Computed values

B5P2As2Sb (space group No. 44)
functional: DFT-PBEsol
calculated E_gap: 0.31 eV

Ge3C5 (space group Cm), at 3 GPa
functional: rev-vdW-DF2
calculated E_gap: 0.00 eV